First-principles data

r²SCAN + Landauer transport gives the C54 TiSi2(001) / 6.8 N atoms per nm² / C54 TiSi2(001) junction (listed from the bottom up, close-packed rows parallel, with a the shortest axis and c the longest) (remark: this method missed its lab check on sharp joins of pure metals; an idealized interface) a specific resistance of 3.06 fΩ m², a mean electron reflection probability of 62.0 % and a Landauer conductance per area of 0.2027 ×10¹⁵ S/m².
PBEsol + Landauer transport predicts that the Σ17 (410)[001] symmetric tilt grain boundary in CsCl-type RhAl (remark: the same calculation in r2SCAN missed its lab check on pure metals' clean boundaries) has a specific resistance of 1.74 fΩ m², a mean electron reflection probability of 45.0 % and a Landauer conductance per area of 0.2583 ×10¹⁵ S/m².
r²SCAN + Landauer transport gives the antiphase boundary on (0 0 1) with displacement vector 1/2[1 -1 0] in L12 Al3Li (remark: this method missed its lab check on pure metals' clean boundaries) a specific resistance of 0.394 fΩ m², a mean electron reflection probability of 26.6 % and a Landauer conductance per area of 0.6748 ×10¹⁵ S/m².
LDA + Landauer transport gives the Σ9 (114)[1-10] symmetric tilt grain boundary in rock-salt HfN (remark: the same calculation in r2SCAN missed its lab check on pure metals' clean boundaries; its magnetic state is unsure) a specific resistance of 2.22 fΩ m², a mean electron reflection probability of 71.2 % and a Landauer conductance per area of 0.3211 ×10¹⁵ S/m².
LAK + Landauer transport gives the Si-terminated fluorite CoSi2(111) / 4 atomic planes of bcc Ta(110) / Si-terminated fluorite CoSi2(111) junction (layers named in order from the bottom, domain matching 5:8:5 in surface cells, strain within 1%, close-packed rows offset in azimuth by 25° then 25° relative to the preceding layer, two leads crystallographically aligned) (remark: the same calculation in r2SCAN missed its lab check on sharp joins of pure metals; an idealized interface) a specific resistance of 2.46 fΩ m², a mean electron reflection probability of 66.9 % and a Landauer conductance per area of 0.2717 ×10¹⁵ S/m².
PBEsol + Landauer transport predicts that the face-centred cubic Rh(111) / S / face-centred cubic Rh(111) stack with S at 7.1 × 10¹⁴ cm⁻² (bottom to top, close-packed rows parallel, leads twinned) (remark: the same calculation in r2SCAN missed its lab check on sharp joins of pure metals; an idealized interface) has a specific resistance of 0.639 fΩ m², a mean electron reflection probability of 58.0 % and a Landauer conductance per area of 0.9090 ×10¹⁵ S/m².
PBEsol + Landauer transport predicts that the fcc Cu(111) / δ-Ni2Si(010) junction (layers listed bottom to top, 20:3 commensurate supercell, up to 2.3% strain, close-packed directions misaligned by 1° between successive crystals) (remark: the same calculation in r2SCAN missed its lab check on sharp joins of pure metals; an idealized interface; may not be converged) has a specific resistance of 0.930 fΩ m², a mean electron reflection probability (incident from the lower Cu) of 59.6 %, a mean electron reflection probability (incident from the upper Ni2Si) of 24.4 % and a Landauer conductance per area of 0.4519 ×10¹⁵ S/m².
r²SCAN + Landauer transport gives the Σ35 (513)[11-2] symmetric tilt grain boundary in rock-salt TiC (remark: this method missed its lab check on pure metals' clean boundaries) a specific resistance of 9.56 fΩ m², a mean electron reflection probability of 75.5 % and a Landauer conductance per area of 0.07901 ×10¹⁵ S/m².
LAK + Landauer transport gives the Σ17 (223)[1-10] symmetric tilt grain boundary in fcc Cu (remark: the same calculation in r2SCAN missed its lab check) a specific resistance of 0.142 fΩ m², a mean electron reflection probability of 13.7 % and a Landauer conductance per area of 0.9632 ×10¹⁵ S/m².
r²SCAN + Landauer transport gives the fcc Cu(001) / 4 atomic planes of rock-salt TiN(001) / fcc Cu(001) junction (bottom/middle/top, surface cell ratio 13:10:13, ε$_{max}$ = 2.4%, in-plane rotation of close-packed rows between adjacent crystals 15° (lower interface), 15° (upper interface)) (remark: this method missed its lab check on sharp joins of pure metals; an idealized interface) a specific resistance of 2.15 fΩ m², a mean electron reflection probability of 70.3 % and a Landauer conductance per area of 0.3272 ×10¹⁵ S/m².
LAK + Landauer transport predicts that the MnP-type PtSi(010) / 4 atomic planes of hcp Ru(0001) / MnP-type PtSi(010) junction (bottom/middle/top, surface cell ratio 3:16:3, ε$_{max}$ = 3.1%, in-plane rotation of close-packed rows between adjacent crystals 8° (lower interface), 8° (upper interface)) (remark: the same calculation in r2SCAN missed its lab check on sharp joins of pure metals; an idealized interface; a lower structure may exist) has a specific resistance of 3.66 fΩ m², a mean electron reflection probability of 60.6 % and a Landauer conductance per area of 0.1656 ×10¹⁵ S/m².
r²SCAN + Landauer transport gives the asymmetric 43.1° grain boundary (3 -15 5)/(13 -9 3) (Σ37) in CsCl-type RuAl (remark: this method missed its lab check on pure metals' clean boundaries) a specific resistance of 1.61 fΩ m², a mean electron reflection probability (incident from the (3 -15 5) grain) of 67.8 %, a mean electron reflection probability (incident from the (13 -9 3) grain) of 68.7 % and a Landauer conductance per area of 0.4233 ×10¹⁵ S/m².
PBEsol + Landauer transport gives the C54 TiSi2(001) / 7 atomic planes of Ta-terminated rock-salt TaN(111) / C54 TiSi2(001) junction (bottom to top, 3:7:3 surface-cell matching, strain up to 0.4%, close-packed rows rotated by 18° then 18° from one crystal to the next, a < b < c) (remark: the same calculation in r2SCAN missed its lab check on sharp joins of pure metals; an idealized interface; a lower structure may exist) a specific resistance of 3.75 fΩ m², a mean electron reflection probability of 66.9 % and a Landauer conductance per area of 0.1785 ×10¹⁵ S/m².
r²SCAN + Landauer transport gives a junction of two C11b-phase MoSi$_{2}$(110) electrodes with interfacial Cl at an areal density of 7.1 atoms nm⁻² (bottom-to-top order, close-packed directions parallel) (remark: this method missed its lab check on sharp joins of pure metals; an idealized interface; sensitive to the cell, as the crystal has few channels) a specific resistance of 24.0 fΩ m², a mean electron reflection probability of 73.0 % and a Landauer conductance per area of 0.03048 ×10¹⁵ S/m².
r²SCAN + Landauer transport gives the Σ5 (210)[001] symmetric tilt grain boundary in θ-CuAl2 (remark: this method missed its lab check on pure metals' clean boundaries; may include another fault beside the boundary) a specific resistance of 0.615 fΩ m², a mean electron reflection probability of 36.0 % and a Landauer conductance per area of 0.5857 ×10¹⁵ S/m².
r²SCAN + Landauer transport gives the asymmetric 26.5° grain boundary (7 -12 4)/(-13 -6 2) (Σ19) in fcc Ir (remark: this method missed its lab check) a specific resistance of 0.609 fΩ m², a mean electron reflection probability (incident from the (7 -12 4) grain) of 54.9 %, a mean electron reflection probability (incident from the (-13 -6 2) grain) of 55.7 % and a Landauer conductance per area of 0.9078 ×10¹⁵ S/m².
r²SCAN + Landauer transport predicts that the Σ77 (645)[11-2] symmetric tilt grain boundary in bcc Mo (remark: this method missed its lab check; may not be converged) has a specific resistance of 0.791 fΩ m², a mean electron reflection probability of 48.8 % and a Landauer conductance per area of 0.6167 ×10¹⁵ S/m².
PBEsol + Landauer transport gives the bcc Mo(110) / D023 Al3Zr(114) junction (layers listed bottom to top, 16:2 commensurate supercell, up to 1.9% strain, close-packed directions misaligned by 15° between successive crystals) (remark: the same calculation in r2SCAN missed its lab check on sharp joins of pure metals; an idealized interface) a specific resistance of 2.01 fΩ m², a mean electron reflection probability (incident from the lower Mo) of 77.2 %, a mean electron reflection probability (incident from the upper Al3Zr) of 30.7 % and a Landauer conductance per area of 0.2683 ×10¹⁵ S/m².
PBEsol with spin–orbit coupling + Landauer transport predicts that the Σ3 (552)/(112)[1-10] asymmetric tilt grain boundary in bcc Ta (remark: the same calculation in r2SCAN missed its lab check; may depend on the cell's size) has a specific resistance of 1.09 fΩ m², a mean electron reflection probability (incident from the (552) grain) of 65.5 %, a mean electron reflection probability (incident from the (112) grain) of 65.9 % and a Landauer conductance per area of 0.6027 ×10¹⁵ S/m².
LAK + Landauer transport gives the asymmetric 48.2° grain boundary (5 -7 1)/(-1 -1 1) (Σ15) in bcc W (remark: the same calculation in r2SCAN missed its lab check) a specific resistance of 1.77 fΩ m², a mean electron reflection probability (incident from the (5 -7 1) grain) of 55.8 %, a mean electron reflection probability (incident from the (-1 -1 1) grain) of 56.9 % and a Landauer conductance per area of 0.3178 ×10¹⁵ S/m².
r²SCAN + Landauer transport predicts that the asymmetric 70° grain boundary (1 0 1)/(-5 -1 -2) in Os2Al3-type Ru2Al3 (remark: this method missed its lab check on pure metals' clean boundaries; a form of nearly equal energy has another resistance) has a specific resistance of 2.92 fΩ m², a mean electron reflection probability (incident from the (1 0 1) grain) of 58.2 %, a mean electron reflection probability (incident from the (-5 -1 -2) grain) of 59.3 % and a Landauer conductance per area of 0.2011 ×10¹⁵ S/m².
r²SCAN + Landauer transport gives the Σ17 (530)[001] symmetric tilt grain boundary in bcc Nb (remark: this method missed its lab check) a specific resistance of 0.552 fΩ m², a mean electron reflection probability of 51.1 % and a Landauer conductance per area of 0.9253 ×10¹⁵ S/m².
LAK + Landauer transport predicts that the Σ3 (11-1)/(-1-15)[1-10] asymmetric tilt grain boundary in CsCl-type NiAl (remark: the same calculation in r2SCAN missed its lab check on pure metals' clean boundaries) has a specific resistance of 0.552 fΩ m², a mean electron reflection probability (incident from the (11-1) grain) of 39.0 %, a mean electron reflection probability (incident from the (-1-15) grain) of 33.6 % and a Landauer conductance per area of 0.6575 ×10¹⁵ S/m².
LAK + Landauer transport gives the asymmetric 52.2° grain boundary (5 -11 3)/(-5 -9 7) (Σ31) in fcc Al (remark: the same calculation in r2SCAN missed its lab check) a specific resistance of 0.354 fΩ m², a mean electron reflection probability (incident from the (5 -11 3) grain) of 33.5 %, a mean electron reflection probability (incident from the (-5 -9 7) grain) of 32.0 % and a Landauer conductance per area of 0.9269 ×10¹⁵ S/m².